## β-GaS (space group P63/mmc)
optB86b-vdW results
magnetic moment: 0.00 μB/atom

## YbSn (space group P4/mmm, #123)
r2SCAN+rVV10 results
elongation of the equilibrium shape: 1.28
flatness of the equilibrium shape: 1
share of the equilibrium shape on its main form of face: 37 %
mean surface energy of the equilibrium shape: 0.884 J/m²
formation energy of a 5 nm particle: -0.592 eV per atom
sphericity of the equilibrium shape: 0.94

## chalcopyrite MgSnP2
DFT-r2SCAN results
density: 3.40 g/cm³
energy above competing phases: -10 meV/atom
cohesive energy: 3.35 eV/atom

## Zr5Si4 (space group Pnma)
DFT-r2SCAN results
volume: 18.5 Å³/atom